Simulation summary

amorphous In-Ga-Zn-O (In:Ga:Zn = 4:2:3), Zn atom (bonded to 4 O; 2.60 Å from the defect) at interstitial H (charge -1; as a hydroxyl; nearest metals Zn at 2.3 Å, Ga at 2.3 Å, Zn at 2.6 Å, Zn at 2.7 Å and In at 2.7 Å) by LAK on r2SCAN geometries (remark: such values missed their lab check; a learned potential made the glass; metals trap two of the electrons, and in HSE06 such forms are almost never as stable as charge +1) -> QCC C_Q for Zn-67 -26.0 MHz
InGaZnO4 in a low-density amorphous state at 5.53 g/cm³, Zn atom (bonded to 4 O at 1.91 to 2.05 Å), quenched sample no. 1, free of defects by r2SCAN (remark: such values missed their lab check; a learned potential made the glass) -> QCC C_Q for Zn-67 17.2 MHz, quadrupolar asymmetry 0.39
amorphous In-Ga-Zn-O (In:Ga:Zn = 1:3:2), Zn atom (bonded to 4 O; 3.90 Å from the defect) at an O vacancy holding one H (charge +1; as H on metal; the missing O was bonded to 1 In and 2 Ga; nearest metals Ga at 1.9 Å, Ga at 1.9 Å, In at 2.7 Å, Zn at 3.4 Å and In at 3.5 Å) by r2SCAN (remark: such values missed their lab check; a learned potential made the glass) -> QCC C_Q for Zn-67 -20.0 MHz, quadrupolar asymmetry 0.29
amorphous In-Ga-Zn-O (In:Ga:Zn = 1:1:2), Zn atom (bonded to 3 O; 3.37 Å from the defect) at an O vacancy holding one H (charge +1; as H on metal; the missing O was bonded to 2 Ga and 1 Zn; nearest metals Ga at 1.7 Å, Ga at 1.9 Å, Zn at 2.0 Å, In at 3.2 Å and Zn at 3.4 Å) by LAK on r2SCAN geometries (remark: such values missed their lab check; a learned potential made the glass; the sign means little, as η is near 1) -> QCC C_Q for Zn-67 48.5 MHz
amorphous oxide of In and Zn in the atomic ratio 1:3, Zn atom (bonded to 4 O; 2.82 Å from the defect) at an O vacancy holding two H (charge +2; as one H on metal and a hydroxyl; the missing O was bonded to 2 In and 2 Zn; nearest metals Zn at 1.8 Å, Zn at 2.3 Å, In at 2.5 Å, In at 2.6 Å and Zn at 2.8 Å) by HSE06 on r2SCAN geometries (remark: such values missed their lab check; a learned potential made the glass; the sign means little, as η is near 1) -> QCC C_Q for Zn-67 -22.8 MHz
amorphous In-Ga-Zn-O (In:Ga:Zn = 1:3:6), Zn atom (bonded to 4 O at 1.91 to 2.02 Å), quenched sample no. 2, free of defects by r2SCAN (remark: such values missed their lab check; a learned potential made the glass) -> QCC C_Q for Zn-67 -19.6 MHz, quadrupolar asymmetry 0.43
amorphous oxide of Ga and Zn in the atomic ratio 1:2, Zn atom (bonded to 4 O; 3.96 Å from the defect) at interstitial H (charge -1; as a hydroxyl; nearest metals Zn at 2.5 Å, Zn at 2.7 Å, Zn at 2.8 Å, Ga at 2.9 Å and Ga at 3.0 Å) by HSE06 on r2SCAN geometries (remark: such values missed their lab check; a learned potential made the glass; it may ionize in a larger cell; metals trap two of the electrons, and in HSE06 such forms are almost never as stable as charge +1) -> QCC C_Q for Zn-67 19.3 MHz
amorphous In-Ga-Zn-O (In:Ga:Zn = 1:1:4), Zn atom (bonded to 4 O; 3.20 Å from the defect) at interstitial H (charge -1; as a hydroxyl; nearest metals In at 2.5 Å, Zn at 2.7 Å, Zn at 2.7 Å, Zn at 2.7 Å and Zn at 2.7 Å) by r2SCAN (remark: such values missed their lab check; a learned potential made the glass; metals trap two of the electrons, and in HSE06 such forms are almost never as stable as charge +1; includes a lasting rearrangement of the glass) -> QCC C_Q for Zn-67 14.8 MHz, quadrupolar asymmetry 0.43
amorphous oxide of In and Zn in the atomic ratio 1:1, Zn atom (bonded to 4 O at 1.87 to 2.09 Å), quenched sample no. 3, free of defects by r2SCAN with semicore states (remark: such values missed their lab check; a learned potential made the glass) -> QCC C_Q for Zn-67 -25.9 MHz
amorphous oxide of Ga and Zn in the atomic ratio 1:1, Zn atom (bonded to 4 O; 3.32 Å from the defect) at an O vacancy holding one H (charge -1; as H on metal; the missing O was bonded to 2 Ga and 1 Zn; nearest metals Ga at 1.9 Å, Zn at 1.9 Å, Ga at 2.4 Å, Zn at 3.2 Å and Ga at 3.3 Å) by r2SCAN (remark: such values missed their lab check; a learned potential made the glass; metals trap two of the electrons, and in HSE06 such forms are almost never as stable as charge +1) -> QCC C_Q for Zn-67 -26.3 MHz, quadrupolar asymmetry 0.69